Hf3C2N (I4/mmm) by PBEsol (remark: doubtful: two programs disagree under PBEsol) -> single-crystal elastic constant C11 520.5 GPa, single-crystal elastic constant C33 569.7 GPa
NbZrC (P3m1) by PET-MAD-S 1.6 (machine-learned potential) (remark: doubtful: the cell is unstable against strain in DFT) -> single-crystal elastic constant C11 272.4 GPa, single-crystal elastic constant C12 87.35 GPa, single-crystal elastic constant C13 73.35 GPa, single-crystal elastic constant C33 258.6 GPa, single-crystal elastic constant C44 -72.12 GPa
HfTaGa (P4/nmm) by SevenNet-l3i5 (machine-learned potential) (remark: doubtful: the cell is unstable against strain in DFT) -> single-crystal elastic constant C11 118.0 GPa, single-crystal elastic constant C12 122.9 GPa, single-crystal elastic constant C13 96.76 GPa, single-crystal elastic constant C33 278.9 GPa, single-crystal elastic constant C44 48.22 GPa
TlSnBr3 (R-3) by LDA (remark: doubtful: it relaxed to a cell whose proportions differ from the given one's by over 8%) -> single-crystal elastic constant C11 16.87 GPa, single-crystal elastic constant C12 14.02 GPa, single-crystal elastic constant C13 10.85 GPa, single-crystal elastic constant C33 6.92 GPa, single-crystal elastic constant C44 4.56 GPa
BSiSbN4 (R3) by MACE-MPA-0 (machine-learned potential) -> single-crystal elastic constant C11 243.9 GPa, single-crystal elastic constant C12 96.16 GPa, single-crystal elastic constant C13 67.74 GPa, single-crystal elastic constant C33 194.6 GPa, single-crystal elastic constant C44 -1.97 GPa
Pt5SiAs (P4/mmm) by HSEsol (remark: doubtful: the cell is unstable against strain in DFT) -> single-crystal elastic constant C11 250.1 GPa, single-crystal elastic constant C12 292.7 GPa, single-crystal elastic constant C13 201.0 GPa, single-crystal elastic constant C33 310.5 GPa, single-crystal elastic constant C44 2.54 GPa
CaSnN2 (I-42d) by PBEsol (remark: doubtful: the cell is unstable against strain in DFT) -> single-crystal elastic constant C11 238.6 GPa, single-crystal elastic constant C12 69.00 GPa, single-crystal elastic constant C13 80.82 GPa, single-crystal elastic constant C33 68.29 GPa, single-crystal elastic constant C44 58.31 GPa
RbBrCl2 (P6_3/mmc) by PBEsol+D4 -> single-crystal elastic constant C11 11.52 GPa, single-crystal elastic constant C12 8.59 GPa, single-crystal elastic constant C13 9.58 GPa, single-crystal elastic constant C33 17.74 GPa, single-crystal elastic constant C44 -0.62 GPa
Ta2RuRh (Fm-3m) by PBEsol (remark: doubtful: the cell is unstable against strain in DFT) -> single-crystal elastic constant C11 123.0 GPa, single-crystal elastic constant C12 331.1 GPa, single-crystal elastic constant C44 70.66 GPa
BaZrRhAl (F-43m) by PET-OMat-S (machine-learned potential) (remark: doubtful: the cell is unstable against strain in DFT) -> single-crystal elastic constant C11 88.43 GPa, single-crystal elastic constant C12 61.79 GPa, single-crystal elastic constant C44 -31.63 GPa
ZnTiIrGa (F-43m) by PBEsol (remark: doubtful: the cell is unstable against strain in DFT) -> single-crystal elastic constant C11 168.9 GPa, single-crystal elastic constant C12 192.4 GPa, single-crystal elastic constant C44 99.04 GPa
NbNi2Cu (P4/mmm) by PET-OMat-S (machine-learned potential) -> single-crystal elastic constant C11 256.6 GPa, single-crystal elastic constant C12 80.59 GPa, single-crystal elastic constant C13 174.0 GPa, single-crystal elastic constant C33 192.6 GPa, single-crystal elastic constant C44 82.23 GPa
ZrTaGa (P4/nmm) by SevenNet-l3i5 (machine-learned potential) -> single-crystal elastic constant C11 125.1 GPa, single-crystal elastic constant C12 128.2 GPa, single-crystal elastic constant C13 92.71 GPa, single-crystal elastic constant C33 255.0 GPa, single-crystal elastic constant C44 45.75 GPa
KSr2Nb3O10 (P4/mmm) by PBEsol (remark: doubtful: the cell is unstable against strain in DFT) -> single-crystal elastic constant C11 282.4 GPa, single-crystal elastic constant C12 34.53 GPa, single-crystal elastic constant C13 47.04 GPa, single-crystal elastic constant C33 118.1 GPa, single-crystal elastic constant C44 -54.54 GPa
LaScO2Te (I4mm) by PET-OMat-S (machine-learned potential) (remark: doubtful: the cell is unstable against strain in DFT) -> single-crystal elastic constant C11 165.6 GPa, single-crystal elastic constant C12 34.13 GPa, single-crystal elastic constant C13 36.25 GPa, single-crystal elastic constant C33 163.5 GPa, single-crystal elastic constant C44 -1.74 GPa
TaZn3 (P4/mmm) by SevenNet-0 (machine-learned potential) (remark: doubtful: it relaxed to a cell whose proportions differ from the given one's by over 8%) -> single-crystal elastic constant C11 145.1 GPa, single-crystal elastic constant C12 170.8 GPa, single-crystal elastic constant C13 126.6 GPa, single-crystal elastic constant C33 166.6 GPa, single-crystal elastic constant C44 13.23 GPa
Cu2AlSi (Fm-3m) by HSE06 (remark: doubtful: the cell is unstable against strain in DFT) -> single-crystal elastic constant C11 48.39 GPa, single-crystal elastic constant C12 128.6 GPa, single-crystal elastic constant C44 -31.13 GPa
ordered ZrGe0.5Sn0.5O4 (I-4) by PET-MAD-S 1.6 (machine-learned potential) (remark: doubtful: the cell is unstable against strain in DFT) -> single-crystal elastic constant C11 -66.03 GPa, single-crystal elastic constant C12 626.8 GPa, single-crystal elastic constant C13 116.2 GPa, single-crystal elastic constant C33 317.4 GPa, single-crystal elastic constant C44 7.44 GPa
CaLaIr2 (Fm-3m) by HSE06 (remark: doubtful: the cell is unstable against strain in DFT) -> single-crystal elastic constant C11 91.53 GPa, single-crystal elastic constant C12 107.0 GPa, single-crystal elastic constant C44 44.75 GPa
Pb4ZnTeSe4 (I4/m) by PBEsol -> single-crystal elastic constant C11 96.48 GPa, single-crystal elastic constant C12 29.95 GPa, single-crystal elastic constant C13 13.30 GPa, single-crystal elastic constant C33 116.5 GPa, single-crystal elastic constant C44 12.05 GPa
IrCuAl3 (I4mm) by MACE-MPA-0 (machine-learned potential) -> single-crystal elastic constant C11 220.0 GPa, single-crystal elastic constant C12 96.72 GPa, single-crystal elastic constant C13 96.36 GPa, single-crystal elastic constant C33 135.2 GPa, single-crystal elastic constant C44 -28.22 GPa
Cr2Zn (I4/mmm) by r2SCAN (remark: not the ground state; doubtful: the cell is unstable against strain in DFT) -> single-crystal elastic constant C11 337.2 GPa, single-crystal elastic constant C12 154.2 GPa, single-crystal elastic constant C13 131.9 GPa, single-crystal elastic constant C33 232.8 GPa, single-crystal elastic constant C44 -88.10 GPa
InGa2Sn (Fm-3m) by PET-OMAD-S (machine-learned potential) -> single-crystal elastic constant C11 45.94 GPa, single-crystal elastic constant C12 49.23 GPa, single-crystal elastic constant C44 11.75 GPa
Ta2PdAu3 (P4mm) by MACE-MPA-0 (machine-learned potential) (remark: doubtful: the cell is unstable against strain in DFT) -> single-crystal elastic constant C11 242.2 GPa, single-crystal elastic constant C12 247.7 GPa, single-crystal elastic constant C13 175.1 GPa, single-crystal elastic constant C33 336.8 GPa, single-crystal elastic constant C44 81.83 GPa
NaBe4As3 (P4/mmm) by MACE-MPA-0+D3(BJ) (machine-learned potential) (remark: doubtful: the cell is unstable against strain in DFT) -> single-crystal elastic constant C11 143.5 GPa, single-crystal elastic constant C12 12.17 GPa, single-crystal elastic constant C13 36.06 GPa, single-crystal elastic constant C33 101.8 GPa, single-crystal elastic constant C44 -0.34 GPa
ordered Rb0.5K0.5Se3At (R3) by PBEsol -> single-crystal elastic constant C11 11.94 GPa, single-crystal elastic constant C12 11.04 GPa, single-crystal elastic constant C13 4.20 GPa, single-crystal elastic constant C33 6.36 GPa, single-crystal elastic constant C44 1.86 GPa
Pb3Ta2O8 (R-3m) by MACE-MPA-0 (machine-learned potential) (remark: doubtful: the cell is unstable against strain in DFT) -> single-crystal elastic constant C11 78.09 GPa, single-crystal elastic constant C12 68.41 GPa, single-crystal elastic constant C13 70.95 GPa, single-crystal elastic constant C33 181.3 GPa, single-crystal elastic constant C44 -25.16 GPa
AgRbK2OI2 (I4mm) by N12 -> single-crystal elastic constant C11 15.32 GPa, single-crystal elastic constant C12 2.79 GPa, single-crystal elastic constant C13 5.92 GPa, single-crystal elastic constant C33 25.81 GPa, single-crystal elastic constant C44 -4.06 GPa
MnFeGa (I4mm) by r2SCAN (remark: doubtful) -> single-crystal elastic constant C11 14.22 GPa, single-crystal elastic constant C12 260.9 GPa, single-crystal elastic constant C13 84.83 GPa, single-crystal elastic constant C33 136.4 GPa, single-crystal elastic constant C44 40.83 GPa
TiMo2CN2 (I4mm) by PET-OMAD-S (machine-learned potential) -> single-crystal elastic constant C11 462.9 GPa, single-crystal elastic constant C12 295.3 GPa, single-crystal elastic constant C13 206.8 GPa, single-crystal elastic constant C33 251.2 GPa, single-crystal elastic constant C44 -195.6 GPa
InSnAs (F-43m) by PBEsol (remark: doubtful: the cell is unstable against strain in DFT) -> single-crystal elastic constant C11 43.68 GPa, single-crystal elastic constant C12 48.50 GPa, single-crystal elastic constant C44 -19.90 GPa
ordered MgS0.5Se0.5 (P-4m2) by PBEsol (remark: doubtful: the cell is unstable against strain in DFT) -> single-crystal elastic constant C11 94.12 GPa, single-crystal elastic constant C12 6.05 GPa, single-crystal elastic constant C13 22.48 GPa, single-crystal elastic constant C33 165.1 GPa, single-crystal elastic constant C44 -40.41 GPa